Computed values

r2SCAN with HSE06 band edges gives Pr on Mg's site in MgCoBO4 (Pnma) (remark: 4f levels left out) a transition level above valence band (+1/0) of 3.27 eV and a transition level below conduction band (+1/0) of 1.14 eV.
r2SCAN with HSE06 band edges gives a Fe_Ga center in GaAlN₂ (Pmc2₁, #26) (growth conditions most conducive to defect formation) a formation energy with Fermi level in mid gap of 1.39 eV.
r2SCAN+U predicts that the (021) surface plane of CoPt₃O₆ (Cmmm, #65) (top layer 2 O, then O) has a moment within spheres of topmost atoms (Co) of 2.62 μB.
r2SCAN+rVV10 with HSE06 band edges predicts that a Sn_Mo center in molybdenite (molybdenum disulfide) (P6₃/mmc, #194) has a zero phonon line (hole capture at charge -2) of 0.94 eV, a relaxation energy (hole capture at charge -2) of 0.03 eV, an emission peak if radiative (hole capture at charge -2) of 0.91 eV and an emission width at 300 K (hole capture at charge -2) of 0.10 eV.
r2SCAN+rVV10 with HSE06 band edges predicts that a F_S center in Bi₂Se₂S (R3m, #160) has a transition level above valence band (+1/0) of 1.11 eV and a transition level below conduction band (+1/0) of 0.00 eV.
DD-RSH-CAM predicts that S vacancy in CsSmSiS4 (P212121) (site 4a at 0.11 0.25 0.85) (remark: 4f levels left out) has a transition level above valence band (+2/+1) of 1.96 eV, a transition level below conduction band (+2/+1) of 2.71 eV, a transition level above valence band (+1/0) of 2.06 eV and a transition level below conduction band (+1/0) of 2.61 eV.
r2SCAN predicts that the (111) surface plane of MnCu₇ (Fm-3m, #225) (top layer MnCu₃, then 4 Cu and, on the other side, top layer 4 Cu, then MnCu₃) has a mean surface energy of 1.49 J/m² and a mean tensile surface stress averaged over directions of 1.8 N/m.
r2SCAN gives the (100) surface plane of Ba₂UO₂(PO₄)₂ (C2/m, #12) (top layer O, then Ba) a computed gap at face of 2.17 eV.
r2SCAN+rVV10 predicts that the (10-1) surface plane of CaY₂Te₂Se₂ (P2/m, #10) (top layer a half-occupied layer of YSe₂, then Te, from the bulk band edges) has an electron affinity of 4.56 eV.
r2SCAN+rVV10 with HSE06 band edges gives a V_Te center in CaLaAgTe₃ (P2₁/m, #11) (crystallographic site 2e, x/a = 0.75, y/b = 0.25, z/c = 1.0) (remark: further charges may be stable) a unpaired electrons (charge +2) of 0.00, a unpaired electrons (charge +1) of 1 and a unpaired electrons (charge 0) of 0.00.
r2SCAN predicts that the (101) surface plane of TiTaMoGa (P4mm, #99) (top layer Ti, then Ga and, on the other side, top layer Mo, then Ta) has a mean surface energy of 2.53 J/m² and a mean tensile surface stress averaged over directions of 2.9 N/m.
r2SCAN predicts that the (100) surface plane of NbNi₄Rh (F-43m, #216) (top layer a half-occupied layer of Rh, then 2 Ni) has a moment within spheres of topmost atoms (Rh) of 0.46 μB and a moment within spheres of topmost atoms (Ni) of 0.65 μB.
r2SCAN with HSE06 band edges gives a S_Se center in Cu₂MgSiSeS₃ (Cm, #8) (growth conditions most conducive to defect formation) a formation energy with Fermi level at valence band top (charge 0) of -0.05 eV, a formation energy with Fermi level at valence band top (charge -1) of 3.00 eV and a formation energy with Fermi level at valence band top (charge -2) of 5.60 eV.
r2SCAN gives vacancy-mediated Ta diffusion on the Hf sublattice in monoclinic hafnium oxide (triply negative) (remark: this method missed its lab check) a migration barrier (along [0 0 1]) of 3.43 eV.
r2SCAN gives the (001) surface of Ba2Pd4In3Sn (P-4m2) (ending in half a plane of Ba over Pd) a work function of 2.01 eV.
r2SCAN predicts that the (101) surface plane of LaPt₂Si₂ (P4/nmm, #129) (top layer 2 La, then PtSi and, on the other side, top layer PtSi, then PtSi and PtSi) has a mean surface energy of 1.45 J/m² and a mean tensile surface stress averaged over directions of 1.3 N/m.